Computed values

When YFePdSi2 [I-4m2, no. 119] is calculated with DFT (r2SCAN), the Y 4d electron count per atom (filled states) is 2.1, the normalized first moment of the occupied Y 4d projected density of states about EF is -2.66 eV, the Fe 3d electron count per atom (filled states) is 6.8, the normalized first moment of the occupied Fe 3d projected density of states about EF is -2.16 eV, the Pd 4d electron count per atom (filled states) is 9.2 and the normalized first moment of the occupied Pd 4d projected density of states about EF is -4.24 eV.
We ran r2SCAN+rVV10 on nickel disulfide (NiS2) [P21/c, no. 14] and found that its interband imaginary permittivity ε″ at 3 eV is 12 and its interband imaginary permittivity ε″ at 5 eV is 7.1.
When RbNiCoCl6 [P312, no. 149] is calculated with r2SCAN+U+rVV10, the electric field gradient Vzz at Cl is 14.2 ×10²¹ V/m², the asymmetry parameter of the electric field gradient at Cl is 0.95, the magnitude of the Cl quadrupole coupling constant is 28.0 MHz and the max. NQR freq. (Cl) is 16.0 MHz.
We ran DFT (r2SCAN) on Zr6GaSn2 [P-62m, no. 189] and found that its theoretical band gap with SOC is 0.00 eV.